Calculated properties

CaO8V3 (space group C2/m), (001) face | r²SCAN | E_surf 0.64 J/m²
α-tetraselenium tetranitride, (100) face | r2SCAN+rVV10 | E_surf 0.20 J/m²
La4MgNi (space group F-43m), (211) surface, no spin | r²SCAN | E_surf 0.86 J/m²
CoFe2Mn (space group I4/mmm), (100) face | r²SCAN | E_surf 2.50 J/m²
ordered InAs0.25P0.75 (space group I-42m), (110) face | r²SCAN | E_surf 0.68 J/m²
O40Sc3Ta3Ti10Zn8 (space group Pm), (021) face | r²SCAN | E_surf 0.88 J/m²
Mo2N3 (space group P63/mcm), (10-10) surface | r²SCAN | E_surf 1.92 J/m²
Cs2Sc4O7 (space group Cmc21), (010) surface | r2SCAN+rVV10 | E_surf 1.04 J/m²
CrF6Na (space group P42/mcm), (110) face | r2SCAN+U+rVV10 | E_surf 0.26 J/m²
CaS24Sc22Se24Tc (space group P1), (011) face | r²SCAN | E_surf 0.22 J/m²
O3Sr2Zn (space group Immm), (100) face | r²SCAN | E_surf 0.75 J/m²
ordered BeSn0.5Si0.5As2 (space group I-4), (213) face | r²SCAN (remark: may be polar) | E_surf 0.99 J/m²